Calculated properties

PET-OMat-S (machine-learned potential) predicts that Cu2Ag (I4/mmm, #139) has a formation energy of 0.08 eV/atom.
PBEsol gives AgCuCl6 (R-3) a volume of 21.8 Å³/atom.
HSE06 gives HfZrAg8 (C2/m, #12) (+1.2% uniaxial strain along [100]) a density of states within about 0.2 eV of the Fermi level of 0.380 states/eV per atom, an energy relative to the unstrained cell of 1.028 meV/atom and a uniaxial stress, positive in tension of 1.083 GPa.
PBEsol gives moganite (SiO2) (C2/c) (+1.5% shear strain between [010] and [001]) a hole mass (harmonic mean over directions) of 2.925 m_e, an energy relative to the unstrained cell of 0.091 meV/atom and a shear stress of 0.158 GPa.
PET-OMAD-S (machine-learned potential) gives Ag5Ga4 (I4/mmm, #139) a volume of 16.5 Å³/atom.
r2SCAN gives NaIF6 (R-3m, #166) a hole mass (harmonic mean over directions) of 3.681 m_e and a median energy of the optical transitions of 8.165 eV.
r²SCAN+D3(BJ) gives GaSb2Se (R3m, #160) (+5.4% shear strain between [0001] and [11-20]) a density of states within about 0.2 eV of the Fermi level of 0.360 states/eV per atom, a mean Fermi velocity of 5.966 10⁵ m/s, an energy relative to the unstrained cell of 1.489 meV/atom and a shear stress of 0.416 GPa.
HSEsol predicts that Gd3HfO (P-4m2) has a volume of 22.8 Å³/atom.
r2SCAN gives SnPt2SeS2 (C2/m) a formation energy of -0.46 eV/atom.
AK13 gives MgZn5S4Se2 (P3m1, #156) (at 2 GPa) an electron effective mass of 0.30 m_e.
r2SCAN predicts that SnCdZn2O4 (P3m1) has a density of states within about 0.2 eV of the Fermi level of 0.064 states/eV per atom.
PBEsol gives SrZrSb2 (R-3m, #166) a volume of 29.0 Å³/atom.
r2SCAN gives Pb2SnCdTe4 (R-3m, #166) a density of 7.387 g/cm³, a mean distance to the nearest neighbour of 3.160 Å, a lattice constant a of 4.515 Å, a lattice constant c of 44.16 Å and a mean distance from the Cd site to its 6 nearest neighbours of 3.083 Å.
r2SCAN gives Mg2AlBiO6 (R3) a theoretical band gap of 2.07 eV.
LDA gives MgAl2GeO6 (R-3, #148) a hole mass (harmonic mean over directions) of 2.113 m_e.
PBEsol predicts that CaSiSe3 (Pm-3m, #221) has a Poisson's ratio (Hill average) of 0.311, a longitudinal speed of sound in a polycrystal of 4.726 km/s, a transverse speed of sound in a polycrystal of 2.477 km/s and an elastic Debye temperature of 290.8 K.
vdW-DF3-opt1 gives HfMo5 (Cmmm, #65) a volume of 16.1 Å³/atom.
MACE-MPA-0 (machine-learned potential) gives Sc3Hf2ZrIr6 (Cmmm) (remark: doubtful: it relaxed to a cell whose proportions differ from the given one's by over 8%) a volume of 17.4 Å³/atom.
N12-SX predicts that SnTa3Se6Te2 (P3m1) (at 4.5 GPa) has a density of states within about 0.4 eV of the Fermi level of 0.410 states/eV per atom.
r2SCAN gives CaCuSb2 (P4/nmm, #129) a density of 5.985 g/cm³, a mean distance to the nearest neighbour of 2.892 Å, a lattice constant a of 4.360 Å, a lattice constant c of 10.13 Å and a mean distance from the Cu site to its 4 nearest neighbours of 2.618 Å.
r2SCAN predicts that alpha-BiFeO3 (+6.75% shear strain between [1-100] and [0001]) (remark: doubtful) has a hole mass (harmonic mean over directions) of 2.190 m_e.
PET-OMAD-S (machine-learned potential) predicts that Mg2Hg2SSe3 (R3m, #160) (-0.75% uniaxial strain along [1-100]) has a volume of 26.5 Å³/atom.
r2SCAN gives SrAu2Ga2 (P4/nmm, #129) a density of 9.649 g/cm³, a mean distance to the nearest neighbour of 2.766 Å, a lattice constant a of 4.514 Å, a lattice constant c of 10.49 Å and a mean distance from the Ga site to its first shell of neighbours of 2.617 Å.
BLYP gives ilmenite-type CuVO3 (R-3, #148) (+3% uniaxial strain along [0001]) a volume of 10.9 Å³/atom.